* BeB2O4 (P-3): a learned potential, which relaxed it where DFT didn't volume, as a learned potential alone relaxes it 8.54 Å³ per atom, formation energy, as a learned potential alone relaxes it -2.651 eV per atom, energy above rivals, as a learned potential alone relaxes it 180 meV per atom
* MnAgF5 (#15): a learned potential, which relaxed it where DFT didn't volume, as a learned potential alone relaxes it 14.64 Å³ per atom, formation energy, as a learned potential alone relaxes it -1.906 eV per atom, energy above rivals, as a learned potential alone relaxes it 136 meV per atom
* TlBaFe3O6 (R3): a learned potential, which relaxed it where DFT didn't volume, as a learned potential alone relaxes it 16.08 Å³ per atom, formation energy, as a learned potential alone relaxes it -1.698 eV per atom, energy above rivals, as a learned potential alone relaxes it 182 meV per atom
* Sn4V3CsSb (#191): the learned potential PET-OMATPES, at its own relaxed structure and not DFT's volume, as a learned potential alone relaxes it 28.25 Å³ per atom, formation energy, as a learned potential alone relaxes it -0.165 eV per atom, energy above rivals, as a learned potential alone relaxes it 66 meV per atom
* Rh2CdTe (Fm-3m): the learned potential PET-MAD, at its own relaxed structure and not DFT's volume, as a learned potential alone relaxes it 17.17 Å³ per atom, formation energy, as a learned potential alone relaxes it -0.045 eV per atom, energy above rivals, as a learned potential alone relaxes it 246 meV per atom
* Tl3Co8S8 (I4/mmm): the learned potential PET-OMATPES, at its own relaxed structure and not DFT's volume, as a learned potential alone relaxes it 17.73 Å³ per atom, formation energy, as a learned potential alone relaxes it -0.371 eV per atom, energy above rivals, as a learned potential alone relaxes it 57 meV per atom
* WMoOsB (P3m1): a learned potential, which relaxed it where DFT didn't volume, as a learned potential alone relaxes it 13.01 Å³ per atom, formation energy, as a learned potential alone relaxes it 0.122 eV per atom, energy above rivals, as a learned potential alone relaxes it 388 meV per atom
* HgTe (R-3m): the learned potential PET-MAD, at its own relaxed structure and not DFT's volume, as a learned potential alone relaxes it 37.63 Å³ per atom, formation energy, as a learned potential alone relaxes it -0.023 eV per atom, energy above rivals, as a learned potential alone relaxes it 191 meV per atom